When an ordered monolayer of the alkyne C6H10 (Si-H* + R-C≡CH → Si-CH=CHR*, R = butyl) on H-terminated Si(111) (one H per surface Si atom) (3.91 molecules per nm², 2 per cell) is calculated with rev-vdW-DF2 (remark: this kind of calculation missed its lab check), the monolayer thickness (top atom of the uncoated surface to top atom of the molecules, excluding H) is 6.5 Å.

We ran PBEsol on manganese as a solute on the (111) face of Cu in Fm-3m, cubic (unreconstructed, with the B step (close-packed, with a triangular microfacet), on the vicinal (332) surface with terraces 11.7 Å wide, one Mn per 7.6 Å of step, with Mn in place of a top-layer Cu atom in the terrace's middle) and found that its magnetic moment on the Mn atom is 3.8 μ_B.

We ran r2SCAN on a Zn atom (neighbours O at 1.94, 1.95 and 2.08 Å; H at 1.70 Å; nearest metal Zn at 2.75 Å; 1.7 Å from the defect) at interstitial H (charge -1; as H on metal; nearest metals Zn at 1.7 Å, In at 1.8 Å, In at 2.4 Å, In at 3.1 Å and Zn at 3.6 Å) in amorphous mixed oxide of indium, gallium and zinc in the atomic proportions 2:1:2 (remark: such values missed their lab check; a learned potential made the glass; usually not the lowest form at this charge) and found that its nuclear quadrupole coupling constant C_Q of ⁶⁷Zn is -21.8 MHz and its quadrupolar asymmetry parameter ηQ is 0.66.

When wurtzite GaN with Zn on 8.33% of the cation sites and Nb on 4.17% of the cation sites (stress-free, one quasi-random Ga42Zn4Nb2N48 cell) is calculated with r2SCAN+rVV10, the mean basal-plane Born effective charge of N (⊥ c) is -2.66 e and the mean Z*33 of N (3 ∥ c) is -2.81 e.

We ran ωB97X-D3(BJ) on gaseous Ga(PH3)⁺ (singlet, cation of: (phosphine)gallium) and found that its Hirshfeld charge q(Ga) is 0.66 e and its Hirshfeld partial charge on the phosphine ligand is 0.34 e.

When the band of the symmetric N-H stretch of NH2 bonded to Si (2 modes per cell) at the reacting site after the step N-H* + Hf(NEtMe)4 → N-Hf(NEtMe)3* + HNEtMe on (0001)-oriented β-Si3N4 with 6.0 NH2 and 6.0 NH surface species per nm² (1.5 nm² cell) is calculated with r2SCAN+rVV10 (remark: such values missed their lab check in r2SCAN+rVV10; the product may have lower forms), the position of the band's lowest-lying mode in the harmonic approximation is 3481 cm⁻¹ and the maximum harmonic wavenumber among the band's modes is 3503 cm⁻¹.

We ran r2SCAN+rVV10 on SiMe3(OMe) adsorbed on bare W(110) (coverage 0.88 per nm², intact) and found that its shortest bond from adsorbate O to surface W is 2.30 Å, its largest Si-O bond length change, adsorbed minus free molecule is 0.066 Å, its largest C-O bond length change, adsorbed minus free molecule is 0.027 Å and its largest C-H bond length change, adsorbed minus free molecule is 0.016 Å.

We ran r2SCAN+rVV10 on a wurtzite Al0.75Y0.25N(0001) film sandwiched between Si-terminated CoSi2(111) electrodes under short-circuit conditions (8 cation planes thick, ordered alloy with zigzag chains of the rarer cation, fluorite-type CoSi2 strained to fit the film, abrupt single-domain model, at the interface that the polarization points away from) (remark: not checked against measurements; an electrode reconstructed) and found that its 2D density of Y(film)···Co(electrode) close contacts is 2.7 per nm², its minimum distance between Y in the film and Co in the electrode is 3.16 Å and its mean contact distance d(Y_film–Co_electrode) is 3.16 Å.